Calculated properties

Within DFT-PBEsol, the (110) surface of VNi2Ga (Fm-3m) (4.0 Å film) is found to have a DOS within ~0.2 eV of E_F of 0.877 states/eV per atom.

Mg₂Co₃CuO₆ (Pm, #6) was studied in DFT-r2SCAN (remark: not the ground state), where its density equals 5.602 g/cm3, its average nearest-neighbour interatomic distance equals 2.039 Å, its lattice parameter along the a axis equals 3.014 Å, its length of lattice vector b equals 4.174 Å, its lattice constant c equals 9.079 Å and its ∠(a, c) of the conventional cell equals 92.69 °.

Within DFT-HSE06, a neutral S-on-Se antisite in Cd2SSe (Pmmn) (32-atom cell, from the pure elements) is found to have an energy of formation of -0.1 eV.

Ir_{V} in D022 VAl₃ (substitution level 1/9) was studied in r2SCAN+SOC, where its DOS within ~0.4 eV of E_F equals 0.272 states/eV per atom.

Within DFT-PBEsol, Bi_{As} in Rh₂AsSb (P2₁/c, #14) (doped with 12.5% bismuth) is found to have a DOS within ~0.4 eV of E_F of 0.460 states/eV per atom.

Within DFT-PBEsol, Biᵢ× in NaBiTi₂O₆ (P4mm, #99) (cell size N_atoms = 30) is found to have a largest displacement of a host atom of 2.388 Å.

Within r2SCAN+D3(BJ), WMo₃S₇Te (Pm, #6) is found to have a lattice parameter along the a axis of 5.545 Å, a length of lattice vector b of 3.215 Å and a lattice constant c of 12.73 Å.

Within MACE-MPA-0 (machine-learned potential), TaVCo (P4/nbm, #125) is found to have an atomic volume of 14 Å^3/atom.

Within DFT-HSE06, Ni₆AuAg₃In₂ (P3m1, #156) is found to have a DOS within ~0.4 eV of E_F of 0.530 states/eV per atom.

V_{Sr}× (20-fold site) in SrPt₃ (R3̄m, #166) (Pt-rich limit, 36-atom supercell) was studied in r2SCAN+D3(BJ)-ATM, where its energy of formation equals 1.5 eV.

Fe₈Si₇Ge (R3, #146) was studied in DFT-HSE06 (remark: doubtful: it includes the strain energy of another functional's geometry), where its ΔH_f equals 0.1 eV per atom.

Within DFT-HSE06, the (112̄0) face of LaFe (R3̄m, #166) (5.9 Å thick film) is found to have a calculated band-gap energy of 0.0 eV.

V_{O}× (site 2 of 8) in CaLa₃Ti₄O₁₂ (Pm, #6) (40-atom simulation cell, with respect to the elemental phases) was studied in DFT-r2SCAN, where its energy of formation equals 6.6 eV.

Within DFT-HSE06, a (101̄0)-oriented slab of MgYAl (~9 Å thick, outermost Y replaced by Lu) is found to have a DOS within ~0.2 eV of E_F of 0.917 states/eV per atom.

Within r2SCAN+D3(BJ), V_{In}× (site 1 of 5) in In₅GaTeSe₅ (P3m1, #156) (cell size N_atoms = 36) is found to have a mean outward relaxation of the nearest neighbours around the defect of -0.731 Å and a largest displacement of a host atom of 2.188 Å.

MoIrO6 (P4/mnc) was studied in DFT-PBEsol, where its DOS within ~0.4 eV of E_F equals 0.422 states/eV per atom.